First-principles data

| Compound | Symmetry | Case | Method | Remark | Substitution energy [eV] |
|---|---|---|---|---|---|
| TiW₂NbO₈ | No. 25 | scandium atom occupying a tungsten lattice site (site 2 of 2), 1/4 substitution | r2SCAN | - | -6.7 |
| ε-InSe | - | rhenium atom occupying an indium lattice site (site 2 of 2), 1/16 substitution | LDA | doubtful: it includes the strain energy of another functional's geometry | 4.3 |